Simulation summary

1. TaAl3 [I4/mmm], D022 structure, in uniaxial strain normal to (110), lateral lattice held: r2SCAN stored elastic energy at 1.2% elongation 2.3 meV/atom, stored elastic energy at 3% elongation 13.5 meV/atom, stored elastic energy at 6% elongation 49.3 meV/atom, stored elastic energy at 9% elongation 101.7 meV/atom, stored elastic energy at 12% elongation 165.9 meV/atom, stored elastic energy at 15% elongation 238.4 meV/atom